| formula | space group | method | remark | p type limit above valence band [eV] | n type limit below conduction band [eV] |
|---|---|---|---|---|---|
| sperrylite (PtAs2) | - | r2SCAN with HSE06 band edges | - | -1.23 | -1.09 |
| beta-NaFeO2-type LiInSe2 | - | r2SCAN+rVV10 with HSE06 band edges | - | 0.57 | -0.04 |
| epsilon-In2S3 | - | r2SCAN with HSE06 band edges | - | 0.78 | -1.03 |
| Ba2LaBiO6 | C2/m | r2SCAN with HSE06 band edges | only lower bounds | 1.18 | 0.21 |